Simulation summary

Crystal, Symmetry, Case, expt., Functional, Remark, Result
YbP, Fm-3m, "neutral H interstitial, 32-atom cell", -, GGA-PBEsol, -, density of states within about 0.4 eV of the Fermi level 4.823 states/eV per atom
cubic PdAl, #198, "Ag(Pd), sublattice concentration 1/16", -, GGA-PBEsol, -, density of states within about 0.4 eV of the Fermi level 0.218 states/eV per atom
hexagonal LaAuAs, #194, "Ag(Au), sublattice concentration 1/8", -, GGA-PBEsol, -, density of states within about 0.4 eV of the Fermi level 0.664 states/eV per atom
Sr2AuIn6, P-3, "neutral In vacancy, 27-atom cell", -, r²SCAN+SOC, -, density of states within about 0.4 eV of the Fermi level 0.445 states/eV per atom
tetragonal Hf5Te4, #87, "La(Hf) (12-fold site), sublattice concentration 1/15", -, HSE06 hybrid DFT, -, density of states within about 0.4 eV of the Fermi level 0.465 states/eV per atom
2H-NbS2, P63/mmc, "Ir substituting for Nb, 1 in 8", -, rVV10, "doubtful: the cells may differ in a second way, such as a distortion that only some of them made, so their differences needn't come from the stated change", density of states within about 0.4 eV of the Fermi level 0.422 states/eV per atom
rhombohedral Zr2MoFe3, #166, "Ti(Zr), sublattice concentration 1/12", -, N12, -, density of states within about 0.4 eV of the Fermi level 1.130 states/eV per atom; spin polarisation near the Fermi level -0.09 %; net spin moment of the cell 0.258 μB; largest spin moment on one atom 1.574 μB
Hf2Ru6B, Fm-3m, -, -, optB86b-vdW, -, density of states within about 0.4 eV of the Fermi level 1.134 states/eV per atom
tetragonal Sr2Pt4NiSi3, #115, -, -, r2SCAN meta-GGA, -, density of states within about 0.4 eV of the Fermi level 0.647 states/eV per atom
CrN, I4/mmm, "Ti substituting for Cr, 1 in 16", -, GGA-PBEsol, "doubtful: the moment doesn't fit the electron count, so bands are partly filled on this k-mesh", density of states within about 0.4 eV of the Fermi level 0.418 states/eV per atom; spin polarisation near the Fermi level 0.71 %; net spin moment of the cell 2.995 μB; largest spin moment on one atom 2.107 μB
tetragonal RuSn2, #140, "Fe(Sn), sublattice concentration 1/16", -, r2SCAN meta-GGA, -, density of states within about 0.4 eV of the Fermi level 0.604 states/eV per atom; spin polarisation near the Fermi level -1.12 %; net spin moment of the cell 3.636 μB; largest spin moment on one atom 3.375 μB
Co3PdNi, R3m, -, -, r2SCAN meta-GGA, -, density of states within about 0.4 eV of the Fermi level 0.959 states/eV per atom; spin polarisation near the Fermi level -69.66 %; shear modulus (Hill average) 91.59 GPa; Young's modulus (Hill average) 239.3 GPa; elastic constant C11 370.9 GPa; elastic constant C12 142.4 GPa
monoclinic NiNb2S6, #12, "V(S)[0] (next to 2 Nb and 1 Ni), periodic cell with 27 atoms", -, rVV10, -, density of states within about 0.4 eV of the Fermi level 0.306 states/eV per atom
tetragonal CaNi2Ga2, #139, "V(Ni)[0], periodic cell with 25 atoms", -, HSE06 hybrid DFT, -, density of states within about 0.4 eV of the Fermi level 0.430 states/eV per atom
moncheite (PtTe2), -, -, -, r2SCAN meta-GGA, -, density of states within about 0.4 eV of the Fermi level 0.370 states/eV per atom
Os2B3, P63/mmc, -, -, HSE06 hybrid DFT, -, density of states within about 0.4 eV of the Fermi level 0.125 states/eV per atom
L12 MnNi3, #221, -, "ordered moment 3.18 μB (Cu3Au type, ordered, for Mn, 298 K, neutron diffraction)", r²SCAN+rVV10, -, density of states within about 0.4 eV of the Fermi level 0.645 states/eV per atom; spin polarisation near the Fermi level -22.42 %; largest spin moment on one atom 3.598 μB
Ta4CrMn, P4/mmm, -, -, MS-B86bl, -, density of states within about 0.4 eV of the Fermi level 0.736 states/eV per atom
trigonal YPdZn, #157, "Hf(Y), sublattice concentration 1/9", -, GGA-PBEsol, -, density of states within about 0.4 eV of the Fermi level 0.659 states/eV per atom
hexagonal Ti5Ru, #194, -, -, HSE06 hybrid DFT, -, density of states within about 0.4 eV of the Fermi level 1.009 states/eV per atom
YB6, Pm-3m, "Se substituting for B, 1 in 24", -, SG4, -, density of states within about 0.4 eV of the Fermi level 0.146 states/eV per atom
tetragonal Ti2FePt, #123, "Ta(Ti), sublattice concentration 1/16", -, SCAN+rVV10, -, density of states within about 0.4 eV of the Fermi level 0.758 states/eV per atom
A15 Cr3Si, -, "Mn(Si), sublattice concentration 1/8", -, GGA-PBEsol, -, density of states within about 0.4 eV of the Fermi level 0.765 states/eV per atom; spin polarisation near the Fermi level 1.70 %; net spin moment of the cell 1.803 μB; largest spin moment on one atom 1.292 μB
hexagonal Mg3Zr, #194, "V(Zr)[0], periodic cell with 24 atoms", -, AM05, -, density of states within about 0.4 eV of the Fermi level 0.744 states/eV per atom
tetragonal Ni12AlSi3, #123, "Pt(Ni) (site 3 of 5), with 8.33% platinum", -, r²SCAN+rVV10, -, density of states within about 0.4 eV of the Fermi level 0.703 states/eV per atom
rhombohedral Y8SiSe3S4, #166, -, -, GGA-PBEsol, -, density of states within about 0.4 eV of the Fermi level 0.364 states/eV per atom
rhombohedral Sc4Ru2NiGa, #166, "Y(Sc) (next to 3 Ga, 1 Ni, 4 Ru and 6 Sc), sublattice concentration 1/16", -, SOGGA11, -, density of states within about 0.4 eV of the Fermi level 0.552 states/eV per atom
monoclinic HfTiSe3Te, #11, "Te(Hf)[0], periodic cell with 24 atoms", -, HSE06+D3(BJ), -, density of states within about 0.4 eV of the Fermi level 0.192 states/eV per atom
tetragonal MgAuCu2, #123, "V(Mg)[0], periodic cell with 32 atoms", -, r2SCAN meta-GGA, -, density of states within about 0.4 eV of the Fermi level 0.300 states/eV per atom
trigonal Ag4CuIn, #156, "V(In)[0], periodic cell with 24 atoms", -, MS0, -, density of states within about 0.4 eV of the Fermi level 0.309 states/eV per atom
Sn5Ge8Si, Cm, -, -, AM05, -, density of states within about 0.4 eV of the Fermi level 0.087 states/eV per atom
Ti2Cr2GaS8, Imm2, "neutral Ti vacancy, 26-atom cell", -, r²SCAN+rVV10, "doubtful: the average over energy may be far from the value at the Fermi level itself, and can even change the other way", density of states within about 0.4 eV of the Fermi level 0.124 states/eV per atom; spin polarisation near the Fermi level 62.14 %